interstitial O close to the a-Al2O3/(-201)-oriented β-Ga2O3 interface, at a depth of 3.1 Å in amorphous Al2O3 from interface 1, bonded to 2 Al + 1 O for q = +2 and to 3 Al for q = -2 by TASK (remark: one site in one model; one charge is only metastable; the glass itself may hold the carrier; its depth differs with its charge; the same calculation in HSE06 missed its lab check) => (+2/+1) charge transition level above the VBM of β-Ga2O3 0.30 eV
an O vacancy near the interface of amorphous SiO2 on β-Ga2O3(-201), 0.4 Å into the amorphous SiO2 from interface 2, at a site bonded to 2 Ga + 1 Si by TASK (remark: one site in one model; the same calculation in HSE06 missed its lab check) => (+2/+1) charge transition level above the VBM of β-Ga2O3 2.50 eV, (+1/0) charge transition level above the VBM of β-Ga2O3 3.09 eV